Task: estimate the HSE06 result for Na at the Hf position in monoclinic HfO$_2$ (#14) (net spin 2 μB at charge +1 and 1 μB at charge 0) (remark: the same atoms are lower as another defect; from an extrapolated curve; such values missed their lab check).
Answer: reorganization energy in charge state +1, from the optimized geometry of charge state 0 1.25 eV and Huang–Rhys factor for lattice relaxation after the charge-state change 0 → +1, evaluated in charge state +1 43

Q: What does DD-r2SCAN give for a complex of a substitutional Al impurity and a substitutional Au impurity in diamond cubic Si (net spin 1 μB at charge -1 and 0 μB at charge -2) (remark: such values missed their lab check)?
A: The reorganization energy in charge state -1, from the optimized geometry of charge state -2 is 0.13 eV, the Huang–Rhys factor for lattice relaxation after the charge-state change -2 → -1, evaluated in charge state -1 is 8.4, the effective phonon energy at charge -1, -1/-2 configuration coordinate is 15 meV, the reorganization energy in charge state -2, from the optimized geometry of charge state -1 is 0.13 eV, the Huang–Rhys factor for lattice relaxation after the charge-state change -1 → -2, evaluated in charge state -2 is 8.4 and the effective phonon energy at charge -2, -1/-2 configuration coordinate is 15 meV.

Q: What does r2SCAN give for a complex of Sc at the Ga position and a vacancy on the N sublattice in hexagonal GaN (net spin 0 μB at charge +3 and 1 μB at charge +2, in a metastable form at charge +3) (remark: the pair isn't bound at some charges; one charge would lose its carrier to a band; such values missed their lab check)?
A: The reorganization energy in charge state +3, from the optimized geometry of charge state +2 is 0.53 eV, the Huang–Rhys factor for lattice relaxation after the charge-state change +2 → +3, evaluated in charge state +3 is 23, the effective phonon energy at charge +3, +3/+2 configuration coordinate is 18 meV, the reorganization energy in charge state +2, from the optimized geometry of charge state +3 is 0.69 eV, the Huang–Rhys factor for lattice relaxation after the charge-state change +3 → +2, evaluated in charge state +2 is 28 and the effective phonon energy at charge +2, +3/+2 configuration coordinate is 21 meV.

Task: estimate the DD-r2SCAN result for Rh at the Zn position in zincite (ZnO) (net spin 2 μB at charge +1 and 3 μB at charge 0) (remark: a lower electronic state was found; such values missed their lab check).
Answer: reorganization energy in charge state +1, from the optimized geometry of charge state 0 1.26 eV and reorganization energy in charge state 0, from the optimized geometry of charge state +1 2.23 eV

Q: What does HISS give for Rh in an interstitial position in 4H-SiC (net spin 0 μB at charge +3 and 1 μB at charge +2) (remark: such values missed their lab check)?
A: The reorganization energy in charge state +3, from the optimized geometry of charge state +2 is 0.49 eV, the Huang–Rhys factor for lattice relaxation after the charge-state change +2 → +3, evaluated in charge state +3 is 7.3, the effective phonon energy at charge +3, +3/+2 configuration coordinate is 62 meV, the reorganization energy in charge state +2, from the optimized geometry of charge state +3 is 0.46 eV, the Huang–Rhys factor for lattice relaxation after the charge-state change +3 → +2, evaluated in charge state +2 is 7.1 and the effective phonon energy at charge +2, +3/+2 configuration coordinate is 59 meV.

Q: What does r2SCAN give for W at the Ga position in β-Ga$_2$O$_3$ (#12) (on the Ga site with 6 O neighbours at a mean 2.00 Å, net spin 1 μB at charge +2 and 2 μB at charge +1) (remark: such values missed their lab check)?
A: The reorganization energy in charge state +2, from the optimized geometry of charge state +1 is 0.95 eV, the Huang–Rhys factor for lattice relaxation after the charge-state change +1 → +2, evaluated in charge state +2 is 18, the effective phonon energy at charge +2, +2/+1 configuration coordinate is 45 meV and the effective phonon energy at charge +1, +2/+1 configuration coordinate is 44 meV.

Task: estimate the HISS result for a complex of Sn at the In position and a vacancy on the O sublattice in InGaZnO$_4$ (#10) (with its cations ordered, on the In site with 6 O neighbours at a mean 2.19 Å and the O site with 3 In + 1 Zn neighbours at a mean 2.12 Å, net spin 1 μB at charge +2 and 0 μB at charge +1) (remark: one charge is never the lowest (negative U); the pair isn't bound at some charges; such values missed their lab check).
Answer: reorganization energy in charge state +2, from the optimized geometry of charge state +1 1.21 eV, Huang–Rhys factor for lattice relaxation after the charge-state change +1 → +2, evaluated in charge state +2 43, effective phonon energy at charge +2, +2/+1 configuration coordinate 24 meV, reorganization energy in charge state +1, from the optimized geometry of charge state +2 1.08 eV, Huang–Rhys factor for lattice relaxation after the charge-state change +2 → +1, evaluated in charge state +1 37 and effective phonon energy at charge +1, +2/+1 configuration coordinate 24 meV

Q: What does DD-r2SCAN give for Fe at the In position in ZB InP (net spin 5 μB at charge 0 and 4 μB at charge -1) (remark: this level is far from its measurements; such values missed their lab check)?
A: The reorganization energy in charge state 0, from the optimized geometry of charge state -1 is 0.11 eV, the Huang–Rhys factor for lattice relaxation after the charge-state change -1 → 0, evaluated in charge state 0 is 4.7, the effective phonon energy at charge 0, 0/-1 configuration coordinate is 20 meV, the reorganization energy in charge state -1, from the optimized geometry of charge state 0 is 0.11 eV, the Huang–Rhys factor for lattice relaxation after the charge-state change 0 → -1, evaluated in charge state -1 is 4.7 and the effective phonon energy at charge -1, 0/-1 configuration coordinate is 21 meV.